Computed values

Formula & Symmetry & Theory & Result \\
\hline
monoclinic Rb2GdGaSi4O12 & C2/c & r²SCAN & closest Si–O contact distance 1.60 Å; closest Ga–O contact distance 1.81 Å; closest Gd–O contact distance 2.26 Å; closest Rb–O contact distance 2.85 Å \\
AgAuSe & Cmcm & r²SCAN & closest Au–Se contact distance 2.45 Å; closest Ag–Se contact distance 2.70 Å \\
monoclinic Rb2PuI2Cl4 & C2/m & r²SCAN+rVV10 & closest Pu–Cl contact distance 2.59 Å; closest Pu–I contact distance 2.99 Å; closest Rb–Cl contact distance 3.38 Å \\
orthorhombic CuInZrSe2S & Cmcm & r²SCAN & closest Cu–S contact distance 2.32 Å; closest Cu–Se contact distance 2.41 Å; closest Zr–S contact distance 2.61 Å; closest In–S contact distance 3.13 Å \\